First-principles data

When a B atom (in BCl2; bonded to 2 Cl, and to N of the surface) of reacted BCl3 (split into BCl2 (on N) and Cl (on Si)) on pristine (10-10) facet of β-phase Si3N4 (adsorbed at an areal density of 0.76/nm²) is calculated with r²SCAN+rVV10 (remark: other products may be lower), the shortest B–Cl bond length is 1.75 Å, the longest B–Cl bond length is 1.79 Å, the r(B_ads–N_surf) is 1.42 Å and the z − z(top heavy atom of the adsorbate-free surface) is 1.4 Å.

We ran r²SCAN+rVV10 on a B atom (bonded to 3 Cl, and to O of the surface) of intact adsorbed BCl3 on bare monoclinic HfO2(001) (coverage 0.95 per nm²) (remark: the surface is metastable, as it has a lower form; at best metastable, as a reacted form is lower; a bond of the surface opens) and found that its shortest B–Cl bond length is 1.78 Å, its longest B–Cl bond length is 2.03 Å, its r(B_ads–O_surf) is 1.38 Å and its z − z(top heavy atom of the adsorbate-free surface) is 1.1 Å.